gaseous Ru(EtCp)Et, name: ethyl(ethylcyclopentadienyl)ruthenium by ωB97M-V//ωB97X-D3(BJ) => ground-state spin multiplicity 1
gaseous POCl2⁺, cation of: dichlorooxophosphorus by ωB97M-V//ωB97X-D3(BJ) => ground-state spin multiplicity 1
gaseous MnF, name: manganese monofluoride by ωB97M-V//ωB97X-D3(BJ) => ground-state spin multiplicity 7
gaseous Br by ωB97M-V//ωB97X-D3(BJ) => ground-state spin multiplicity 2
gaseous CdI⁺, cation of: cadmium monoiodide by ωB97M-V//ωB97X-D3(BJ) => ground-state spin multiplicity 1
gaseous Bi(NMe2), name: (dimethylamido)bismuth by ωB97M-V//ωB97X-D3(BJ) (remark: a ground state's spin is unsure) => ground-state spin multiplicity 3
gaseous CoH(chd)⁻, anion of: (1,3-cyclohexadiene)hydridocobalt by ωB97M-V//ωB97X-D3(BJ) (remark: a ground state's spin is unsure) => ground-state spin multiplicity 4
gaseous NiH(acac), acac: acetylacetonate by ωB97M-V//ωB97X-D3(BJ) => ground-state spin multiplicity 3
gaseous AsCl2⁻, anion of: arsenic dichloride by ωB97M-V//ωB97X-D3(BJ) (remark: a ground state's spin is unsure) => ground-state spin multiplicity 1
gaseous W(CO)5(py), py: pyridine by ωB97M-V//PBE0-D3(BJ) => ground-state spin multiplicity 1
gaseous WCl5(NHMe2)⁻, anion of: pentachloro(dimethylamine)tungsten by ωB97M-V//ωB97X-D3(BJ) => ground-state spin multiplicity 3
gaseous InHMe⁻, anion of: hydrido(methyl)indium by ωB97M-V//ωB97X-D3(BJ) => ground-state spin multiplicity 1
gaseous TaCl3(NMe2)⁺, cation of: trichloro(dimethylamido)tantalum by ωB97M-V//ωB97X-D3(BJ) => ground-state spin multiplicity 1
gaseous AuMe3(thf), thf: tetrahydrofuran by ωB97M-V//PBE0-D3(BJ) => ground-state spin multiplicity 1
gaseous SiCl3 by ωB97M-V//PBE0-D3(BJ) => ground-state spin multiplicity 2
gaseous NClBr⁻, in loosely held pieces, anion of: bromochloronitrogen by ωB97M-V//ωB97X-D3(BJ) => ground-state spin multiplicity 3
gaseous CF2 by ωB97M-V//PBE0-D3(BJ) => ground-state spin multiplicity 1
gaseous Mo(SiH3)Cl4 by ωB97M-V//ωB97X-D3(BJ) => ground-state spin multiplicity 2
gaseous ReI4 by ωB97M-V//PBE0-D3(BJ) (remark: a ground state's spin is unsure) => ground-state spin multiplicity 4
gaseous WH2F⁻, anion of: fluorodihydridotungsten by ωB97M-V//ωB97X-D3(BJ) => ground-state spin multiplicity 5
gaseous PtCl(CO)2 by ωB97M-V//ωB97X-D3(BJ) => ground-state spin multiplicity 2
gaseous Al(CH3)2 by ωB97M-V//ωB97X-D3(BJ) => ground-state spin multiplicity 2
gaseous W(CO)3(NH3)⁻, anion of: amminetricarbonyltungsten by ωB97M-V//ωB97X-D3(BJ) => ground-state spin multiplicity 2
gaseous IrO2F2⁺, cation of: difluorodioxoiridium by ωB97M-V//ωB97X-D3(BJ) => ground-state spin multiplicity 1